crystal; system; method; closest Cl-Cu approach [Å]; Bader charge on the chlorine solute [e]; change in grain boundary normal expansion with respect to the clean boundary [Å]
Cl-decorated Σ7(321)/[-111] STGB in fcc-Cu; on Cu sites, solute coverage 1.05 atoms/nm²; DFT (r2SCAN); 2.38; -0.59; 0.06